Simulation summary

With DFT (r2SCAN), we obtain for CsKBeH4 [Cmcm] a volume per atom of 18.6 Å3/atom.
Calculations on V6NiAu [Pm-3] with DFT (r2SCAN) yield a DOS at the Fermi level of 0.98 per eV per atom.
With DFT (r2SCAN), we obtain for Ca3Cu11 [Immm, orthorhombic] a volume per atom of 16.4 Å3/atom.
With r2SCAN+rVV10, we obtain for Sr2CaAsN [Imma, orthorhombic] an electron effective mass m* of 0.26 m_e.
With r2SCAN+rVV10, we obtain for Y4SnTe3 [I4/mmm, tetragonal] a main component Vzz of the EFG tensor at Sn of -4.23 ×10²¹ V/m² and an asymmetry parameter η of the Sn EFG tensor of 0.00.
With DFT (r2SCAN), we obtain for MgAg4Au [C2/m, monoclinic] a real part of the dielectric constant at a wavelength of 633 nm of -17 and an imaginary part of the dielectric constant at a wavelength of 633 nm of 3.6.
With DFT (r2SCAN), we obtain for Hf4GaAlC2 [P-6m2] a nearest-neighbour Hf–C distance of 2.26 Å, a nearest-neighbour Hf–Ga distance of 2.93 Å and a nearest-neighbour Hf–Al distance of 3.00 Å.
Calculations on TaNi8 [I4/mmm, tetragonal] with DFT (r2SCAN) yield a Ta 5d electron count per atom (filled states) of 4.1, an occupied Ta 5d band centre relative to EF of -3.64 eV, a Ni 3d electron count per atom (filled states) of 8.8 and an occupied Ni 3d band centre relative to EF of -2.15 eV.
With DFT (r2SCAN), we obtain for In3Ga [Fm-3m, cubic] a reflectance (λ = 450 nm) of 93 %, a reflectance (λ = 550 nm) of 93 %, a reflectance (λ = 633 nm) of 93 % and a reflectance (λ = 650 nm) of 93 %.
Calculations on Ta3Nb5 [P4/mmm, tetragonal] with DFT (r2SCAN) yield a Ta 5d projected DOS at the Fermi level (states/eV per Ta atom) of 1.14 and a Nb 4d projected DOS at the Fermi level (states/eV per Nb atom) of 1.23.
Calculations on CsNpTe2 [R-3m] with r2SCAN+rVV10 yield a saturation magnetisation μ_0M_s of 0.28 T.
Calculations on C7H9NO2 [P-1] with r2SCAN+rVV10 yield a 24 component of the elastic stiffness tensor in Voigt notation of -0.4 GPa, a 25 component of the elastic stiffness tensor in Voigt notation of -0.9 GPa, a 26 component of the elastic stiffness tensor in Voigt notation of 0.1 GPa, a 34 component of the elastic stiffness tensor in Voigt notation of 5.2 GPa, a 35 component of the elastic stiffness tensor in Voigt notation of 3.1 GPa and a 36 component of the elastic stiffness tensor in Voigt notation of -3.1 GPa.
Calculations on Ca6Rh2Pt [Immm, orthorhombic] with DFT (r2SCAN) yield a bare Drude plasma energy of 2.37 eV, a lowest plasmon energy ħω_pl of 9.34 eV, a Q_LSP (−ε′/ε″) at 633 nm of 0.16, a percentage of solar radiation absorbed by an opaque slab of 45 %, a VLT (10 nm film) of 35 % and a width of the photon-energy range with hyperbolic dispersion of 0.00 eV.
Calculations on C8H7NO4S [P-1, triclinic] with r2SCAN+SOC yield a spin splitting of the valence band of 0.00 meV, a valence-band spin-splitting coefficient α of 0.00 eV Å, a conduction band spin-splitting energy of 0.00 meV and a coefficient α of the linear-in-k spin splitting in the conduction band of 0.00 eV Å.
Calculations on Nb2Rh9Pd [P4/mmm, tetragonal] with DFT (r2SCAN) yield an interband ε2 at 3 eV of 28 and an interband ε2 at 5 eV of 6.9.
Calculations on InCr2Te4 [Fd-3m] with r2SCAN+rVV10 yield a main component Vzz of the EFG tensor at In of 0.00 ×10²¹ V/m², a main component Vzz of the EFG tensor at Cr of -0.77 ×10²¹ V/m², an asymmetry parameter η of the Cr EFG tensor of 0.00, a Cr quadrupolar coupling constant CQ (absolute value) of 2.78 MHz, a highest-frequency Cr NQR line of 1.39 MHz and a main component Vzz of the EFG tensor at Te of 24.5 ×10²¹ V/m².
With DFT (r2SCAN), we obtain for Tb2CuGe6 [Amm2, orthorhombic] a nearest-neighbour Cu–Ge distance of 2.31 Å, a smallest germanium–germanium separation d_min of 2.46 Å and a nearest-neighbour Tb–Ge distance of 2.99 Å.
Calculations on La2In3Ge2 [C2/m, monoclinic] with DFT (r2SCAN) yield a DOS at the Fermi level of 0.37 per eV per atom.
Calculations on Ca3Pd3Ge [Cmcm, orthorhombic] with DFT (r2SCAN) yield a plasma frequency of 3.21 eV, a root mean square (RMS) electron velocity on the Fermi surface of 3.96 ×10⁵ m/s, a figure of merit ρ0λ of 20.4 ×10⁻¹⁶ Ω m², a plasma frequency along the direction where it is lowest of 2.19 eV, a maximum plasma frequency of 3.81 eV and a product of resistivity and electron mean free path along the most favourable axis of 16.2 ×10⁻¹⁶ Ω m².
Calculations on Hf4RhGa3 [Pmm2, orthorhombic] with DFT (r2SCAN) yield an average partial charge on hafnium by Bader partitioning of 1.45 e, an average partial charge on rhodium by Bader partitioning of -1.90 e and an average partial charge on gallium by Bader partitioning of -1.30 e.
Calculations on Au2PdGa [P4/mmm, tetragonal] with DFT (r2SCAN) yield a Ga quadrupolar coupling constant CQ (absolute value) of 5.85 MHz and a highest-frequency Ga NQR line of 2.93 MHz.
With r2SCAN+rVV10 shifted to the HSE06 gap, we obtain for C10H16BrCuN4S2 [C2/c, monoclinic] a refractive index n for 589 nm light polarised nearly normal to the b–c plane of 1.75, a nb(589 nm) of 1.80 and an index of refraction at 589 nm for light polarized 8° from the c-axis of 1.89.
Calculations on Ca5Sn4 [C2/m, monoclinic] with DFT (r2SCAN) yield a 44 component of the elastic stiffness tensor in Voigt notation of 30.7 GPa, a 55 component of the elastic stiffness tensor in Voigt notation of 30.1 GPa, a 66 component of the elastic stiffness tensor in Voigt notation of 27.9 GPa, a 15 component of the elastic stiffness tensor in Voigt notation of -4.3 GPa, a 25 component of the elastic stiffness tensor in Voigt notation of 2.9 GPa and a 35 component of the elastic stiffness tensor in Voigt notation of -11.6 GPa.
With DFT (r2SCAN), we obtain for Mg3Sn5 [Cmmm, orthorhombic] a calculated band-gap energy of 0.00 eV.
Calculations on CrAuAl2 [P4/mmm] with DFT (r2SCAN) yield a Cr 3d electron count per atom (filled states) of 5.2, an occupied Cr 3d band centre relative to EF of -2.03 eV, an Au 5d electron count per atom (filled states) of 9.5, an occupied Au 5d band centre relative to EF of -6.10 eV, an Al 3p electron count per atom (filled states) of 2.4 and an occupied Al 3p band centre relative to EF of -4.32 eV.
Calculations on Li6Ru2O7 [P-1, triclinic] with DFT (r2SCAN) yield a Curie–Weiss temperature of 559 K.
With r2SCAN+SOC, we obtain for Cs2Rb3NpO6 [C2/m, monoclinic] a bandgap (r2SCAN, SOC included) of 1.25 eV.
Calculations on Ta5Nb3 [P4/mmm] with DFT (r2SCAN) yield an average partial charge on tantalum by Bader partitioning of -0.06 e and an average partial charge on niobium by Bader partitioning of 0.10 e.
With r2SCAN+SOC, we obtain for Ti2V11 [R-3m, rhombohedral] an orbital moment μL of Ti for spins parallel to the c axis of -0.003 μ_B and a mL(Ti) with spins along the a direction of -0.001 μ_B.
Calculations on V5W2Cr2 [P-1, triclinic] with DFT (r2SCAN) yield a DOS at the Fermi level of 0.89 per eV per atom.
With DFT (r2SCAN), we obtain for Sr3Pd4Ga4 [I-43m, cubic] a position of the reflectivity dip of 520 nm and a reflectivity at the dip of 38 %.
Calculations on CsFePO4 [P21] with r2SCAN+U yield a nearest-neighbour P–O distance of 1.53 Å, a nearest-neighbour Fe–O distance of 1.98 Å and a nearest-neighbour Cs–O distance of 3.06 Å.